Simulation summary

HSE06 + spin-orbit coupling predicts that the junction between InxGa1−xSb (x = 0.4375) and AlSb on a (001) In0.25Al0.75Sb substrate has a conduction band step from the first layer to the second layer of 0.669 eV, a valence band step from the second layer to the first layer of 0.446 eV, a calculated band gap Eg of the first layer of 0.256 eV and a calculated band gap Eg of the second layer of 1.37 eV.
HSE06 + spin-orbit coupling predicts that the junction between ZnxMg1−xTe (x = 0.25) and MgTe on a (001) MgTe substrate has a conduction band step from the first layer to the second layer of 0.219 eV, a valence band step from the second layer to the first layer of 0.243 eV, a calculated band gap Eg of the first layer of 2.54 eV and a calculated band gap Eg of the second layer of 3.00 eV.
HSE06 + spin-orbit coupling predicts that the junction between ZnxCd1−xSe (x = 0.1875) and Zn0.375Cd0.125Mg0.5Se on a (001) Zn0.125Cd0.875Se substrate has a conduction band step from the first layer to the second layer of 0.724 eV, a valence band step from the second layer to the first layer of 0.276 eV, a calculated band gap Eg of the first layer of 1.48 eV and a calculated band gap Eg of the second layer of 2.48 eV.
HSE06 + spin-orbit coupling gives the junction between InAs and In0.8125Al0.1875As0.125P0.5625Sb0.3125 on a (001) GaSb substrate a conduction band step from the first layer to the second layer of 0.619 eV, a valence band step from the second layer to the first layer of -0.0818 eV, a calculated band gap Eg of the first layer of 0.263 eV and a calculated band gap Eg of the second layer of 0.800 eV.
HSE06 + spin-orbit coupling gives In0.1875Ga0.8125Sb/Al0.25Ga0.75As0.25Sb0.75 on GaSb(001) a conduction band step from the first layer to the second layer of 0.0390 eV, a valence band step from the second layer to the first layer of 0.227 eV, a calculated band gap Eg of the first layer of 0.425 eV and a calculated band gap Eg of the second layer of 0.691 eV.
As measured, the interface of ZnTe with CdSe has a conduction band offset of 1.35 eV (ZnTe's edge is the higher, film) and a valence band offset of 0.7 eV (ZnTe's edge is the higher, derived from conduction offset and gaps). HSE06 + spin-orbit coupling predicts that the junction between ZnTe and CdSe on a (110) GaSb substrate has a conduction band step from the first layer to the second layer of -1.33 eV, a valence band step from the second layer to the first layer of 0.762 eV, a calculated band gap Eg of the first layer of 1.95 eV and a calculated band gap Eg of the second layer of 1.39 eV.
HSE06 + spin-orbit coupling gives the junction between In0.8125Al0.1875As0.375P0.625 and InP on a (001) In0.375Al0.625As substrate a conduction band step from the first layer to the second layer of -0.0806 eV, a valence band step from the second layer to the first layer of 0.0982 eV, a calculated band gap Eg of the first layer of 1.39 eV and a calculated band gap Eg of the second layer of 1.41 eV.
HSE06 + spin-orbit coupling gives the junction between InxGa1−xAs (x = 0.8125) and In0.6875Al0.25Ga0.0625As0.5P0.5 on a (001) InP substrate a conduction band step from the first layer to the second layer of 0.534 eV, a valence band step from the second layer to the first layer of 0.403 eV, a calculated band gap Eg of the first layer of 0.421 eV and a calculated band gap Eg of the second layer of 1.36 eV.
HSE06 + spin-orbit coupling gives the junction between ZnxCd1−xSe (x = 0.375) and Hg0.25Zn0.3125Cd0.4375Se on a (001) InP substrate a conduction band step from the first layer to the second layer of -0.360 eV, a valence band step from the second layer to the first layer of -0.177 eV, a calculated band gap Eg of the first layer of 1.62 eV and a calculated band gap Eg of the second layer of 1.08 eV.
a dielectric-dependent hybrid + spin-orbit coupling gives the junction between BaxCa1−xHfO3 (x = 0.5) and CaSnO3 on a (001) KSbO3 substrate (remark: this method failed a lab check: barrier for electrons) a conduction band step from the first layer to the second layer of -1.27 eV.
HSE06 + spin-orbit coupling predicts that Al0.125Ga0.875N/AlN on AlN(0001) has a conduction band step from the first layer to the second layer of 1.27 eV, a calculated band gap Eg of the first layer of 3.58 eV and a calculated band gap Eg of the second layer of 5.64 eV.
HSE06 + spin-orbit coupling gives the junction between InxAl1−xP (x = 0.8125) and InP on a (001) InP substrate a conduction band step from the first layer to the second layer of -0.250 eV, a valence band step from the second layer to the first layer of -0.0412 eV, a calculated band gap Eg of the first layer of 1.68 eV and a calculated band gap Eg of the second layer of 1.38 eV.